With DFT-r2SCAN, we obtain for AgSn2Te3 in P4/mmm a formation energy from the elements of -0.17 eV atom⁻¹.
Calculations on SrNdGaO4 in Pnma, no. 62 with DFT-r2SCAN yield a formation energy from the elements of -2.95 eV atom⁻¹.